amorphous InGaZnO4 with 6.9 OH per nm², C atom (in C8H20N2OTa; bonded to 2 H, N and C; one of 2 alike) of the adsorbed product of the step O-Ta(NtBu)(NEt2)2* + H2O → O-Ta(NtBu)(NEt2)(OH)* + HNEt2 (earlier: Ta(NtBu)(NEt2)3 binds at O-H and loses NEt2 as HNEt2), coverage 0.86 per nm²
functional: HSE06 ΔSCF on r²SCAN+rVV10 geometries
remark: its lab check passed, but had no case like this; one small patch, and a learned potential made the glass; the surface is metastable, as it has a lower form; the product may have lower forms
C 1s core ionization energy (relative to the vacuum level of the surface with no adsorbate, calibrated using one experimental peak): 289.74 eV

V_O–2H complex near the Al2O3/GaN(0001) interface, 4.8 Å into the amorphous Al2O3 from interface 1, the Ga face, (0001), of GaN against Al2O3
functional: HSE
remark: one site in one model; a metastable level; the passivant doesn't stay bonded at the defect; a nearby site is lower; a lower state of another sort isn't counted; this method missed its lab check
trap energy ET − EV for the +4/+3 transition, with respect to the GaN valence band: 2.15 eV

single layer of MoS2, modified by S→F substitution at 2.9 per nm², recoil ejection of MoF from the surface, kick along the outward normal to the group MoF as a whole with ligands that it shared with its neighbours, which has 3 Mo-S, 2 Mo-F and 1 F-Mo bonds to the surface and whose Mo lies 1.51 Å below the highest atom, 1.40 nm² cell at 0 K, one trajectory after a recoil of 11.29 eV, the departing fragment being the kicked atoms with any ligands that hung on them, less any that have broken away
functional: r²SCAN molecular dynamics
restoring (binding) force on the ejecting fragment at 13.73 fs: 9.92 eV/Å
restoring (binding) force on the ejecting fragment at 28.15 fs: 2.60 eV/Å
restoring (binding) force on the ejecting fragment at 46.95 fs: 1.22 eV/Å
restoring (binding) force on the ejecting fragment at 65.55 fs: 0.90 eV/Å
restoring (binding) force on the ejecting fragment at 88.39 fs: 0.17 eV/Å
restoring (binding) force on the ejecting fragment at 108.01 fs: 1.42 eV/Å

freestanding 2H-phase WSe2 monolayer with one W atom replaced by Ti under 2% in-plane biaxial compression
functional: HSE
remark: such values missed their lab check
trap level Et − Ev (-/2-): 1.62 eV
trap depth Ec − Et (-/2-): 0.53 eV
ε(-1/-2) − E_vac: -3.78 eV

antiferrodistortive SrTiO3, Ta substituting for Ti, charge +1, atom: Sr with 12 O at 2.65 to 2.89 Å, 3.4 Å from the defect
functional: r²SCAN
net Bader charge on Sr in the ground state: 1.63 e
Δq_Bader(Sr) relative to the pristine bulk: 0.00 e

the first intermediate in the aqueous cleavage of the Si-N bond of Si(OH)2F-NHSiH3 (a cluster model of silicon nitride) by HF with H3PO4, 3 further explicit waters, etchant at 1 mol/L, its parts already together, associative path; at this point: adduct
functional: B3LYP-D4/C-PCM
d(Si–N) for the bond to the leaving group: 1.961 Å

HfZrO4 (space group P-1), interstitial Ar, an ordered alloy
functional: r²SCAN with HSE06 band edges
remark: the carriers may be the host's own; a lower state may be missing; a further charge may be stable
max. stable charge state q: 2 e
lowest stable charge state q: 0.00 e

beta-Ga2O3, C–Si complex (C_{O}–Si_{Ga}), charge 0, spin 1/2, on the Ga site with 4 O at a mean 1.84 Å and the O site with 3 Ga at a mean 1.87 Å, about C1 symmetry, nucleus: O with 3 Ga at 1.85 to 1.94 Å, 2.97 Å from the atom with the most spin
functional: r²SCAN on HSE06 geometries
remark: in a test radical the isotropic part was over 25% off the all-electron value
¹⁷O hyperfine coupling (Axx + Ayy + Azz)/3: -11.1 MHz
¹⁷O dipolar hyperfine coupling T (A∥ = a_iso + 2T): -4.80 MHz

monoclinic HfO2 (space group P21/c), C on O's site next to La on Hf's site, on the O site with 4 Hf neighbours at a mean 2.20 Å, net spin 0 μB at charge -1 and 1 μB at charge -2, in a metastable form at charge -1
functional: r²SCAN
remark: a lower electronic state was found; the host also self-traps holes; such values missed their lab check
free-to-bound emission linewidth at 0 K (hole capture in charge state -2): 0.44 eV

N on O's site near the interface of amorphous Al2O3 on amorphous InGa3Zn2O8, 6.3 Å into the amorphous InGa3Zn2O8 from interface 1
functional: TASK
remark: one site in one model; a metastable level in HSE06; the glass itself may hold the carrier; includes a wider rearrangement of the stack; an unsure charge correction; the same calculation in HSE06 missed its lab check
Fermi level above the amorphous InGa3Zn2O8 VBM at which charge states +4 and +3 have equal formation energy: 2.54 eV

ZnF2 (101) surface, reaction Zn(acac)* + F* + Sn(acac)2(g) → Zn(acac)2* + SnF(acac)(g) at a top Zn atom (originally bonded to 5 F), 1.32 nm² cell
functional: RPBE//r²SCAN+rVV10
remark: not checked against measurements; a state may be metastable
reaction energy of the ligand's uptake: 0.49 eV

O vacancy close to the GaN(0001)/HfO2 interface, 3.9 Å into the amorphous HfO2 from interface 2, the N face, (000-1), of GaN against HfO2, at a site bonded to 4 Hf
functional: HSE
remark: one site in one model
total spin magnetic moment (q = +1): 1 Bohr magnetons
nearest Hf–Hf spacing across the vacancy for q = +1: 3.35 Å
peak single-atom spin from Hirshfeld population analysis, on Hf, in the +1 charge state: 0.26 Bohr magnetons

Cl in place of Si at the coincidence phase boundary where Si-terminated NiSi2(111) meets Si-terminated 3C-SiC(111), one solute atom per 1.13 nm², matched at 9:13 surface cells, rotated by 13.9°, SiC strained by 2.9% and 2.9%
functional: RPBE
remark: the same calculation in r2SCAN missed its lab check; an idealized interface, with no sites tried inside the SiC; the conductor would break within itself first; includes a transfer of charge that parted faces wouldn't have
change in ideal work of separation per segregant atom, Rice-Wang thermodynamic model, segregant on the SiC fracture surface (negative if embrittling): -3.34 eV

free-standing wurtzite (P6_3mc) ZnO(0001) slab with 7 cation layers, 2×2 cell, with 2 × (OH⁻ added on the positive face and H⁺ added on the negative face), doped with 1 Mg for Zn per 36 Å² cell, dopants in the outermost cation layer at the polarization's positive face
functional: LDA on r²SCAN+rVV10 geometries
remark: the same calculation in r2SCAN+rVV10 missed its lab check
Mg dopant segregation energy from the center of the film (negative favors segregation): -0.312 eV per Mg

adsorbate-free Si(100) with buckled Si-Si dimers in a p(2×2) arrangement, Mo atom (bonded to 2 O and 2 Cl) of intact adsorbed MoO2Cl2, coverage 0.85 per nm²
functional: PBEsol ΔSCF on r²SCAN+rVV10 geometries
remark: its lab check passed, but had no case like this; its calibration, in a metal, may not carry over; at best metastable, as a reacted form is lower; less sure, as electrons probably drifted into a level that the hole pulls down; about the mean of a spin-split line; less sure for a transition metal in a compound
Mo 3d5/2 core ionization energy (relative to the vacuum level of the surface with no adsorbate, calibrated using one experimental peak): 234.75 eV

protonolysis reaction SiF3NH2(g) + NH3(g) → SiF2(NH2)2(g) + HF(g)
functional: transition-state theory with Eckart tunneling on PW6B95-D3(BJ)//ωB97X-D3(BJ)
remark: the same calculation in ωB97M-V missed its lab check on rates
log₁₀[k∞(100 °C)/(cm³ molec⁻¹ s⁻¹)]: -26.8
log₁₀[k∞(200 °C)/(cm³ molec⁻¹ s⁻¹)]: -24.1
log₁₀[k∞(300 °C)/(cm³ molec⁻¹ s⁻¹)]: -22.3
log₁₀[k∞(400 °C)/(cm³ molec⁻¹ s⁻¹)]: -21.0

gaseous Mo(NtBu)2Br, name: bromobis(tert-butylimido)molybdenum
functional: binary-encounter-Bethe (BEB) theory on G0W0 levels//ωB97X-D3(BJ)
remark: not checked against measurements
total electron ionization (EI) cross-section maximum: 37.4 Å²
electron energy at the peak of the ionisation cross section: 71 eV

adsorbate-free Cu(111), surface Cu atom (bonded to 9 Cu, and to I of the adsorbate; level with the adsorbate-free surface's top heavy atom; one of 9 alike) beside reacted SbI3 (split into Sb (on Cu) and 3 × I (on Cu)), coverage 1.14 per nm²
functional: r²SCAN ΔSCF on r²SCAN+rVV10 geometries
remark: its lab check passed, but had no case like this; other products may be lower
binding energy of the Cu 2p3/2 photoemission line (zero at the Fermi level, calibrated using one measured line): 932.70 eV
Cu 2p3/2 binding energy shift relative to the substrate peak: -0.10 eV
initial-state contribution to the Cu 2p3/2 core-level shift relative to the substrate peak: -0.26 eV
Cu 2p3/2 core-level shift from the substrate line (final-state part only): 0.16 eV

gas-phase reaction Co(tmeda)Cl2 + OH → Co(CH3N(CH2)CH2CH2N(CH3)CH3)Cl2 + H2O, tmeda: tetramethylethylenediamine
functional: transition-state theory with Eckart tunneling on r²SCAN-D4//ωB97X-D3(BJ)
remark: not checked against measurements; spin-contaminated; a far lower saddle may exist; overstated, as the saddle lies below the reactants
log₁₀[k∞(100 °C)/(cm³ molec⁻¹ s⁻¹)]: -9.3
log₁₀[k∞(200 °C)/(cm³ molec⁻¹ s⁻¹)]: -9.2
log₁₀[k∞(300 °C)/(cm³ molec⁻¹ s⁻¹)]: -9.2
log₁₀[k∞(400 °C)/(cm³ molec⁻¹ s⁻¹)]: -9.1

CaF2 (space group Fm-3m), Y on Ca's site next to a vacancy of F, in its lowest form at each charge
functional: DD-r²SCAN
remark: not checked against measurements
V_rel (q = -1, EF = VBM): 9.2 Å³
relaxation volume for q = -1, EF at the CBM: -2.2 Å³

pyridine adsorbed on GaAs(110), with one OH on each top Ga and one H on each top As, coverage 0.74 per nm², intact
functional: RPBE-D3//r²SCAN+rVV10
remark: not checked against measurements; the surface is metastable, as it has a lower form
energy of adsorption, negative when adsorption is favorable: -0.70 eV

amorphous In-Ga-Zn oxide (In:Ga:Zn = 3:2:1), O atom (bonded to 2 Ga and 1 Zn; 3.59 Å from the defect) at interstitial H (charge -1; as a hydroxyl; nearest metals In at 2.5 Å, In at 2.6 Å, Ga at 2.6 Å, In at 2.6 Å and In at 2.8 Å)
functional: HSE06 on r²SCAN geometries
remark: such values missed their lab check; a learned potential made the glass; it may ionize in a larger cell; metals trap two of the electrons, and in HSE06 such forms are almost never as stable as charge +1
C_Q (e²qQ/h) of ¹⁷O: 5.38 MHz

short-circuited IrO2(100)/Pca2_1-Hf0.5Zr0.5O2(001)/IrO2(100) heterostructure with each electrode terminated by its O plane, 10 cation planes thick, ordered alloy, rutile IrO2 strained to fit the film, abrupt single-domain model, polarization counted from cubic fluorite
functional: r²SCAN+rVV10
remark: this method missed its lab check; includes any change in the interface's bonding
change in the interfacial barrier EC − EF on ferroelectric switching (P away from minus toward the electrode): 2.06 eV
effective screening length of the metal–ferroelectric interface: 0.277 Å

non-crystalline In–Ga–Zn oxide with [In]:[Ga]:[Zn] = 1:4:1, Zn atom (bonded to 4 O; 3.19 Å from the defect) at an O vacancy (charge 0; the missing O was bonded to 1 In, 1 Ga and 1 Zn; nearest metals In at 2.3 Å, Zn at 2.3 Å, Ga at 2.6 Å, Ga at 2.6 Å and Zn at 3.2 Å)
functional: HSE06 on r²SCAN geometries
remark: such values missed their lab check; a learned potential made the glass; it may ionize in a larger cell; includes a lasting rearrangement of the glass
⁶⁷Zn C_Q: -18.7 MHz

gaseous SeCl(NiPr2), name: chloro(diisopropylamido)selenium
functional: PBE0-D3(BJ)//ωB97X-D3(BJ)
remark: not checked against measurements
ionization energy without geometry relaxation: 8.29 eV
AEA to a weakly bound anionic complex of fragments: 1.75 eV
vertical detachment energy of the anion (weakly bound fragments): 3.95 eV

bare Ir(111), ordered monolayer of the carboxylic acid C13H23F3O2 (R-COOH → RCOO* + ½ H2, R = 12,12,12-trifluorododecyl)
functional: rev-vdW-DF2
remark: not checked against measurements; a thicker slab probably binds a little more strongly; a small difference, which magnifies errors
incremental reaction energy per added molecule (3.14 → 3.93 nm⁻², negative if exothermic): -1.8 eV
incremental reaction energy per added molecule (3.93 → 4.49 nm⁻², negative if exothermic): -2.0 eV

Ru(0001)-(2×2) with 0.25 ML of O in hcp sites, surface Ru atom (bonded to H and 9 Ru, and to Si of the adsorbate; 1.2 Å below the adsorbate-free surface's top heavy atom) beside intact adsorbed SiH2, coverage 0.99 per nm²
functional: r²SCAN ΔSCF on r²SCAN+rVV10 geometries
remark: its lab check passed, but had no case like this; a bond of the surface opens
binding energy of the Ru 3d5/2 photoemission line (zero at the Fermi level, calibrated using one measured line): 279.72 eV
Ru 3d5/2 binding energy shift relative to the substrate peak: -0.27 eV
initial-state contribution to the Ru 3d5/2 core-level shift relative to the substrate peak: -0.34 eV
Ru 3d5/2 core-level shift from the substrate line (final-state part only): 0.07 eV

boron substituting for carbon with added hydrogen close to the interface of SiO2 with the (0001) and (000-1) faces of 4H-SiC, 3.8 Å into the 4H-SiC from interface 1, the Si face, (0001), of 4H-SiC against SiO2
functional: HSE
remark: one site in one model; one charge is only metastable; this method missed its lab check
(0/-1) charge transition level above the VBM of 4H-SiC: 3.42 eV

non-crystalline In–Ga–Zn oxide with [In]:[Ga]:[Zn] = 4:2:3, Ga atom (bonded to 4 O; 3.21 Å from the defect) at an O vacancy holding one H (charge -1; as H on metal; the missing O was bonded to 1 In, 1 Ga and 2 Zn; nearest metals Ga at 1.7 Å, Zn at 1.9 Å, Zn at 1.9 Å, In at 2.6 Å and Ga at 3.2 Å)
functional: r²SCAN
remark: not checked against measurements; a learned potential made the glass; metals trap two of the electrons, and in HSE06 such forms are almost never as stable as charge +1; without the cell's charged background, about 0.2 eV higher per unit of positive charge; with the core hole its sign may differ
Ga 1s XPS binding energy shift (initial-state approximation) referenced to the mean of all Ga sites in the defect-free film: 0.11 eV
initial-state chemical shift of the Ga 1s XPS binding energy from the same atom's defect-free value: -0.15 eV

hydroxylated monoclinic ZrO2(-111) surface (4.5 bridging OH/nm²), Si atom (bonded to H and 3 C) of intact adsorbed SiHMe3, coverage 0.75 per nm²
functional: r²SCAN on r²SCAN+rVV10 geometries
Si Bader charge (ground state): 2.76 e
final-state Bader charge of Si, including the core-hole charge: 1.82 e
number of electrons gained by the adsorbate on core-hole formation from Bader analysis, which overestimates the charge transfer: 0.10

amorphous hydrogenated silicon carbide (a-SiC:H) containing 42 at.% hydrogen (Si40C44H60 model), reaction Si-Si + HBr → Si-Br + H-Si of one molecule with one Si-Si bond, mean over 3 typical bonds
functional: PBE0-D3(BJ) on r²SCAN+rVV10 geometries
remark: the same calculation in r2SCAN+rVV10 missed its lab check on reaction energies; the glass is a bond-switching model; many such bonds gave no path
reaction energy ΔE referenced to the isolated molecule and the bare glass, negative if favorable: 0.38 eV

gaseous WCl4(OiPr)2, name: tetrachlorodiisopropoxotungsten
functional: B2GP-PLYP-D3(BJ)//ωB97X-D3(BJ)
remark: not checked against measurements; the ion is at best metastable
first adiabatic ionization energy: 9.11 eV